r2SCAN ΔSCF run on Mo(110)/a-Al2O3/Mo(110) stack with 6.2 extra O atoms per nm², O atom (bonded to 3 Al at 1.75 to 1.94 Å; 2.4 Å from the defect's centre; 3.0 Å into the amorphous Al2O3 from the electrode's outer plane) at an O vacancy (1.2 Å outside the electrode's outer plane) in a stack (remark: atoms' shifts narrowly missed their lab check; one small model of the interface; the stack has a lower, rebuilt form; the oxide's binding energies are probably too high) finished: O 1s core-electron binding energy (CEBE) from the Fermi level, with one-line calibration to experiment = 531.29 eV
HSE06 ΔSCF on r2SCAN+rVV10 geometries run on α-cristobalite SiO2(101) with 4.9 single silanols per nm², surface O atom (bonded to H and Si, and to Hf of the adsorbate; level with the adsorbate-free surface's top heavy atom) beside the adsorbed product of the step O-Hf(NEtMe)3* + AcOH → O-Hf(NEtMe)2(OAc)* + HNEtMe (earlier: Hf(NEtMe)4 binds at O-H and loses NEtMe as HNEtMe), coverage 0.61 per nm² (remark: its lab check passed, but had no case like this; the product may have lower forms) finished: EB(O 1s) (adsorbate-free surface E_vac = 0, calibrated to one experimental line) = 538.84 eV, O 1s binding energy shift relative to the substrate peak = 0.89 eV
PBEsol ΔSCF on r2SCAN+rVV10 geometries run on OH/H-terminated Ge(100)-(2×1) (one of each per dimer, all OH on the same side of the dimer row), surface O atom (bonded to Ge, and to Si of the adsorbate; 0.1 Å above the adsorbate-free surface's top heavy atom) beside the adsorbed product of the step O-H* + SiH(NMe2)3 → O-SiH(NMe2)2* + HNMe2, surface coverage 0.78 nm⁻² (remark: its lab check passed, but had no case like this; the product may have lower forms) finished: EB(O 1s) (adsorbate-free surface E_vac = 0, calibrated to one experimental line) = 535.50 eV
HSE06 ΔSCF on r2SCAN+rVV10 geometries run on β-Si3N4(0001) with 6.0 OH and 6.0 NH per nm², O atom (bonded to N and Si of the surface; accepting an H bond from O) of adsorbed atomic O, coverage 0.67 per nm² (remark: its lab check passed, but had no case like this; the surface is metastable, as it has a lower form; a bond of the surface opens; less sure, as electrons probably drifted into a level that the hole pulls down) finished: EB(O 1s) (adsorbate-free surface E_vac = 0, calibrated to one experimental line) = 538.61 eV
HSE06 ΔSCF on r2SCAN+rVV10 geometries run on pristine monoclinic ZrO2(-111), surface O atom (bonded to Zr, and to C of the adsorbate; 0.5 Å above the adsorbate-free surface's top heavy atom) beside reacted CF2 (split into CF (on O and Zr) and F (on Zr)), surface coverage 0.75 nm⁻² (remark: its lab check passed, but had no case like this; other products may be lower) finished: EB(O 1s) (adsorbate-free surface E_vac = 0, calibrated to one experimental line) = 537.82 eV, O 1s binding energy shift relative to the substrate peak = 2.64 eV
LAK ΔSCF on r2SCAN geometries run on amorphous Al2O3 between W(110) electrodes with 6.2 more O per nm², added O atom (bonded to 1 Al at 1.82 Å and 3 W at 2.02 to 2.36 Å; 1.3 Å outside the electrode's outer plane) at interstitial O (1.3 Å outside the electrode's outer plane) in a stack (remark: atoms' shifts narrowly missed their lab check; one small model of the interface; the stack has a lower, rebuilt form; the oxide's binding energies are probably too high) finished: O 1s core-electron binding energy (CEBE) from the Fermi level, with one-line calibration to experiment = 531.20 eV
r2SCAN ΔSCF on r2SCAN+rVV10 geometries run on bare monoclinic HfO2(001), surface O atom (bonded to 2 Hf, and to Si of the adsorbate; 0.1 Å below the adsorbate-free surface's top heavy atom; one of 2 alike) beside reacted trisilylamine (split into H8NSi3 (on Hf and O) and H (on Hf)), coverage 0.95 per nm² (remark: its lab check passed, but had no case like this; the surface is metastable, as it has a lower form; other products may be lower) finished: EB(O 1s) (adsorbate-free surface E_vac = 0, calibrated to one experimental line) = 536.56 eV, O 1s binding energy shift relative to the substrate peak = 0.51 eV, initial-state contribution to the O 1s core-level shift relative to the substrate peak = 0.15 eV, final-state (screening) contribution to the O 1s binding energy shift from the substrate line = 0.36 eV
PBEsol ΔSCF on r2SCAN+rVV10 geometries run on adsorbate-free Ir (111) facet, O atom (bonded to H and Si, and to Ir of the surface) of intact adsorbed SiMe3(OH), surface coverage 0.98 nm⁻² (remark: its lab check passed, but had no case like this) finished: EB(O 1s) (EF = 0, calibrated to one experimental line) = 532.15 eV
r2SCAN ΔSCF on r2SCAN+rVV10 geometries run on bare w-ZnO(10-10), O atom (in C9H21O3Ti; bonded to C and Ti) of the adsorbed product of the step Ti(OiPr)4 → Ti(OiPr)3* + OiPr*, surface coverage 0.75 nm⁻² (remark: its lab check passed, but had no case like this; the product may have lower forms) finished: EB(O 1s) (adsorbate-free surface E_vac = 0, calibrated to one experimental line) = 537.11 eV, O 1s binding energy shift relative to the substrate peak = 1.64 eV, initial-state contribution to the O 1s core-level shift relative to the substrate peak = 1.17 eV, final-state (screening) contribution to the O 1s binding energy shift from the substrate line = 0.47 eV
HSE06 ΔSCF on r2SCAN+rVV10 geometries run on Si0.5Ge0.5(100)-p(2×2) (clean, asymmetric-dimer model), O atom (bonded to C, and to Si of the surface) of intact adsorbed CO2, surface coverage 0.82 nm⁻² (remark: one random arrangement of the alloy) finished: EB(O 1s) (adsorbate-free surface E_vac = 0, calibrated to one experimental line) = 536.41 eV
r2SCAN ΔSCF on r2SCAN+rVV10 geometries run on clean (110)-oriented In0.5Ga0.5As surface, O atom (bonded to H and C; donating an H bond to O) of intact adsorbed hexafluoroacetylacetone (enol), surface coverage 0.69 nm⁻² (remark: its lab check passed, but had no case like this; the alloy is an ordered stand-in) finished: EB(O 1s) (adsorbate-free surface E_vac = 0, calibrated to one experimental line) = 537.32 eV
PBEsol ΔSCF on r2SCAN+rVV10 geometries run on hydroxylated α-Al2O3(0001), with 15.3 bridging OH per nm², surface O atom (bonded to 2 Al, and to Si of the adsorbate; level with the adsorbate-free surface's top heavy atom; one of 3 alike) beside the adsorbed product of the step O-H* + (O)2SiHCl* → (O)3SiH* + HCl (earlier: SiHCl3 binds at O-H and loses Cl as HCl, then the grafted group loses Cl as HCl to another O-H), coverage 0.73 per nm² (remark: its lab check passed, but had no case like this; the product may have lower forms) finished: EB(O 1s) (adsorbate-free surface E_vac = 0, calibrated to one experimental line) = 535.03 eV, O 1s binding energy shift relative to the substrate peak = 0.69 eV
PBEsol ΔSCF on r2SCAN+rVV10 geometries run on hydroxylated anatase TiO2(001), with 4.7 terminal OH per nm², surface O atom (bonded to 2 Ti, and to Ti of the adsorbate; 1.1 Å below the adsorbate-free surface's top heavy atom) beside the adsorbed product of the step O-TiCl3* + H2O → O-TiCl2(OH)* + HCl (earlier: TiCl4 binds at O-H and loses Cl as HCl), coverage 0.78 per nm² (remark: its lab check passed, but had no case like this; the real surface's full reconstruction is left out; the product may have lower forms) finished: EB(O 1s) (adsorbate-free surface E_vac = 0, calibrated to one experimental line) = 536.00 eV, O 1s binding energy shift relative to the substrate peak = 0.31 eV
PBEsol ΔSCF on r2SCAN geometries run on metal-insulator-metal stack (monoclinic HfO2(010), W(110) electrodes, O excess of 5.6 atoms/nm²), O atom (bonded to 2 Hf at 2.05 to 2.17 Å and 2 W at 2.08 to 2.34 Å; 2.4 Å from the defect's centre; 1.8 Å into the monoclinic HfO2(010) from the electrode's outer plane) at interstitial H (1.3 Å outside the electrode's outer plane) in a stack (remark: atoms' shifts narrowly missed their lab check; one small model of the interface; the oxide's binding energies are probably too high) finished: O 1s core-electron binding energy (CEBE) from the Fermi level, with one-line calibration to experiment = 531.26 eV
PBEsol ΔSCF on r2SCAN+rVV10 geometries run on clean 4H-SiC(11-20) surface, O atom (in C2H3O2; bonded to C, and to Si of the surface; one of 2 alike) of reacted acetic acid (split into C2H3O2 (on C and Si) and H (on C)), surface coverage 0.93 nm⁻² (remark: other products may be lower) finished: EB(O 1s) (adsorbate-free surface E_vac = 0, calibrated to one experimental line) = 536.71 eV
HSE06 ΔSCF on r2SCAN+rVV10 geometries run on amorphous Si2N2O with 1.7 NH2, 3.4 OH and 3.4 NH per nm², O atom (bonded to C, and to Si of the surface; accepting an H bond from O) of intact adsorbed acetone, coverage 0.85 per nm² (remark: its lab check passed, but had no case like this; one small patch, and a learned potential made the glass; the surface is metastable, as it has a lower form) finished: EB(O 1s) (adsorbate-free surface E_vac = 0, calibrated to one experimental line) = 536.87 eV, O 1s binding energy shift relative to the substrate peak = 0.55 eV
PBEsol ΔSCF on r2SCAN+rVV10 geometries run on adsorbate-free Co (0001) facet, O atom (bonded to 2 O) of intact adsorbed O3, surface coverage 1.19 nm⁻² (remark: at best metastable, as a reacted form is lower) finished: EB(O 1s) (EF = 0, calibrated to one experimental line) = 532.80 eV
LAK ΔSCF on r2SCAN geometries run on TiN(001)/a-Al2O3/TiN(001) stack, O atom (bonded to 3 Al at 1.77 to 1.87 Å; 3.3 Å from the defect's centre; 5.4 Å into the amorphous Al2O3 from the electrode's outer plane) at an O vacancy (2.2 Å into the amorphous Al2O3 from the electrode's outer plane) in a stack (remark: atoms' shifts narrowly missed their lab check; one small model of the interface; the stack has a lower, rebuilt form; the oxide's binding energies are probably too high) finished: O 1s core-electron binding energy (CEBE) from the Fermi level, with one-line calibration to experiment = 532.66 eV
RPBE ΔSCF on r2SCAN+rVV10 geometries run on adsorbate-free Ru (0001) facet, O atom (bonded to C, and to Ru of the surface) of intact adsorbed Ru(acac)3, surface coverage 0.63 nm⁻² (remark: its lab check passed, but had no case like this; partly dissociated, with a bond stretched by over 18%) finished: EB(O 1s) (EF = 0, calibrated to one experimental line) = 530.59 eV
r2SCAN ΔSCF on r2SCAN+rVV10 geometries run on hydroxylated hexagonal La2O3(0001), with 10.0 OH per nm², surface O atom (bonded to 2 H and 2 La; donating an H bond to O; 0.2 Å below the adsorbate-free surface's top heavy atom) beside reacted Cl2 (split into 2 × Cl (on La)), coverage 0.83 per nm² (remark: its lab check passed, but had no case like this; one of several forms of this termination; the surface is metastable, as it has a lower form; other products may be lower; a little less sure, as it converged slowly) finished: EB(O 1s) (adsorbate-free surface E_vac = 0, calibrated to one experimental line) = 536.96 eV
r2SCAN ΔSCF on r2SCAN+rVV10 geometries run on bare bixbyite In2O3(111), O atom (bonded to C, and to In of the surface) of intact adsorbed acetic acid, coverage 0.56 per nm² (remark: at best metastable, as a reacted form is lower) finished: EB(O 1s) (adsorbate-free surface E_vac = 0, calibrated to one experimental line) = 535.19 eV, O 1s binding energy shift relative to the substrate peak = 0.25 eV, initial-state contribution to the O 1s core-level shift relative to the substrate peak = -0.89 eV, final-state (screening) contribution to the O 1s binding energy shift from the substrate line = 1.14 eV
r2SCAN ΔSCF on r2SCAN+rVV10 geometries run on amorphous InGaZnO4 surface at a coverage of 6.9 OH per nm², surface O atom (bonded to In and Zn, and to B of the adsorbate; 0.5 Å below the adsorbate-free surface's top heavy atom) beside the adsorbed product of the step O-H* + O-BCl2* → (O)2BCl* + HCl (earlier: BCl3 binds at O-H and loses Cl as HCl), surface coverage 0.86 nm⁻² (remark: its lab check passed, but had no case like this; one small patch, and a learned potential made the glass; the surface is metastable, as it has a lower form; the product may have lower forms) finished: EB(O 1s) (adsorbate-free surface E_vac = 0, calibrated to one experimental line) = 535.61 eV, O 1s binding energy shift relative to the substrate peak = 1.06 eV, initial-state contribution to the O 1s core-level shift relative to the substrate peak = 0.19 eV, final-state (screening) contribution to the O 1s binding energy shift from the substrate line = 0.87 eV
r2SCAN ΔSCF on r2SCAN+rVV10 geometries run on NH2/H-terminated Si(100)-(2×1) (one of each per dimer, all NH2 on the same side of the dimer row), O atom (bonded to C and Al; accepting an H bond from N) of intact adsorbed AlMe2(OiPr), surface coverage 0.85 nm⁻² (remark: its lab check passed, but had no case like this) finished: EB(O 1s) (adsorbate-free surface E_vac = 0, calibrated to one experimental line) = 534.67 eV
PBEsol ΔSCF on r2SCAN+rVV10 geometries run on clean (110)-oriented InP surface, O atom (bonded to P of the surface) of adsorbed atomic O, surface coverage 0.68 nm⁻² (remark: its lab check passed, but had no case like this) finished: EB(O 1s) (adsorbate-free surface E_vac = 0, calibrated to one experimental line) = 534.16 eV